Formula  Space group  System  Functional  Remark  Result
gaseous ScH(NMe2)2  -  name: bis(dimethylamido)hydridoscandium  G0W0@ωB97X-D3(BJ)//ωB97X-D3(BJ)  not checked against measurements  ionisation energy of occupied level 13, counted from the highest, degenerate levels grouped 22.7 eV; ionisation energy of occupied level 14, counted from the highest, degenerate levels grouped 27.0 eV; ionisation energy of occupied level 15, counted from the highest, degenerate levels grouped 37.9 eV
wurtzite AlN with Zn on 16.7% of the cation sites and Si on 16.7% of the cation sites  -  (0001) film at +1% biaxial strain, one quasi-random Al32Zn8Si8N48 cell, lowest unconstrained path found for polarization reversal in 48 formula units  PBEsol  not checked against measurements  polarization switching barrier 88.1 meV per formula unit
the reaction Si2H6* → 2 SiH3* on Si-terminated HfSi(210) (axes b < c < a)  -  -  rev-vdW-DF2  -  TS bond distance of the cleaving Si–Si bond 3.43 Å; imaginary frequency of the transition state (magnitude, rigid slab) 124 cm-1; total net Bader charge of the adsorbed species in the TS geometry -0.73 e; change in forward activation energy on including zero-point energy -0.02 eV
the gas-phase dissociative electron attachment e⁻ + Ni(OH)(hfac) → Ni(hfac) + OH⁻  -  hfac: hexafluoroacetylacetonato  ωB97M-V//ωB97X-D3(BJ)  not checked against measurements  thermodynamic threshold (T = 0 K) 1.66 eV
amorphous ZrO$_2$ with one added K atom  -  charge +1, mean over cells  RPA on r²SCAN's orbitals  not checked against measurements; a learned potential made the glass; a lower path may be missing; from 1 of 3 cells  ΔE$_m$ relative to r2SCAN for migration 10 Å from the lowest site -0.02 eV
InN (space group P6_3mc) doped with 4.5×10²⁰ cm⁻³ of C replacing 1.39% of the In atoms  -  periodic array of neutral dopants, at the undoped r2SCAN lattice, site symmetry m, no spin-orbit coupling  r2SCAN  not checked against measurements  band velocity renormalization v/v$_{undoped}$ at the Fermi surface (corrected for Brillouin-zone folding) 0.97; unfolded spectral weight at the Fermi level 92 %; proportion of the band's wavefunction weight on C sites at E = E$_F$ 0.4 %; host band weight on the substitution site before doping (at the Fermi surface) 0.6 %
alpha-quartz GeO2  P3121  interstitial H, net spin 1 μB at charge 0 and 0 μB at charge -1  HISS + one-dimensional multiphonon theory with HSE06 coupling  one charge is never the lowest (negative U); one vibration describes it poorly; other routes probably dominate; depends on where the coupling is taken; such values missed their lab check badly, and real capture can be far faster  direct multiphonon hole capture cross-section at 300 K, charge state -1 1.7e-22 cm²
Mn on the Al site at the coincidence interface between RuAl(110) and O-terminated α-quartz SiO$_2$(0001)  -  one solute atom per 1.26 nm², matched at 10:6 surface cells, rotated by 0°, SiO2 strained by 1.1% and -1%  PBEsol  not checked against measurements; an idealized interface, with no sites tried inside the SiO2; the partner has distorted; the interface was relaxed in a higher electronic state  solute segregation energy to the energetically preferred site from a substitutional site in bulk RuAl (negative if bound) 0.51 eV
w-aluminum nitride  -  K incorporated on the Al sublattice (KAl), net spin 1 μB at charge -1 and 0 μB at charge -2  HISS  such values missed their lab check  E(q = -1, R$_{eq}$ of q = -2) − E(q = -1, R$_{eq}$ of q = -1) 0.96 eV; Huang–Rhys factor S for relaxation in charge state -1 from the geometry of charge state -2 20; effective harmonic phonon energy of the q = -1 potential energy curve in the -1/-2 configuration coordinate diagram 43 meV; E(q = -2, R$_{eq}$ of q = -1) − E(q = -2, R$_{eq}$ of q = -2) 1.00 eV; Huang–Rhys factor S for relaxation in charge state -2 from the geometry of charge state -1 19; effective harmonic phonon energy of the q = -2 potential energy curve in the -1/-2 configuration coordinate diagram 46 meV
AbC/BcA-stacked ZrSSe over HfSe$_2$ (S, Zr and Se planes from the bottom up)  -  sites lettered from the bottom, anions in capitals, strained to a common lattice  rev-vdW-DF2 with spin-orbit coupling  not checked against measurements; rough, as the gap is nearly or fully closed  zone-center VBM energy with the top-side vacuum level set to zero -5.537 eV; VBM weight on layer 1 from the bottom 99 %; VBM weight on layer 2 from the bottom 1 %; E$_{CBM}$ at M w.r.t. the vacuum above the top surface -5.451 eV; CBM weight on layer 1 from the bottom 33 %; CBM weight on layer 2 from the bottom 67 %
zinc-blende gallium arsenide  -  N in an interstitial position (N$_{i}$), charge +1, Cs symmetry  RPBE at r²SCAN's lattice  the structure may be metastable in r2SCAN  N–Ga bond length at the defect (64-site supercell, single k-point) 1.880 Å
decomposition of SiI$_2$OC(CH$_3$)(CHC(CH$_3$)(O))* into SiIOC(CH$_3$)(CHC(CH$_3$)(O))* and I* on the Sc/Si termination of ScSi(010) (c < a < b axis convention)  -  -  rev-vdW-DF2  not checked against measurements  surface reaction energy ΔE, each adsorbate in its own cell -1.17 eV
tetragonal tantalum  P4$_2$/mnm, No. 136  S–vacancy complex, the lowest of the inequivalent Ta sites, S next to 8 Ta  r2SCAN  rough, from a coarse k-mesh  defect relaxation volume -4.7 Å^3
otherwise H-terminated diamond(001)-(2×1) surface  -  reaction H(g) + NH2* → NH* + H2(g) (abstraction by a radical) at a surface C atom, a neighbouring C bears H, 1.01 nm² cell  transition-state theory on ωB97M-V//r²SCAN+rVV10 with a CCSD(T) cluster correction  r2SCAN+rVV10 missed its lab check on barriers  log₁₀ of the rate of crossing the barrier from the gas, per free site, in s⁻¹, at p = 1 Torr and T = 700 °C 3.1; log₁₀ of the rate of crossing the barrier from the gas, per free site, in s⁻¹, at p = 1 Torr and T = 900 °C 3.4; log₁₀ of the rate of crossing the barrier from the gas, per free site, in s⁻¹, at p = 1 Torr and T = 1100 °C 3.7
CH$_3$ adsorption on CoSi(100) terminated by both Co and Si, bearing 1.9 preadsorbed ethylcyclopentadienyl ligands per nm²  -  1.56 nm² cell  optB88-vdW//rev-vdW-DF2  the same calculation in rev-vdW-DF2 missed its lab check on clean surfaces  E$_{ads}$ (negative if bound) -2.21 eV
cubic Al$_8$SbAs$_7$  F$\bar{4}$3m, No. 216  H incorporated on the Sb sublattice (HSb), an ordered alloy  HSE06  -  (0/+2) charge transition level above the VBM 0.64 eV; (0/+2) charge transition level below the CBM 1.03 eV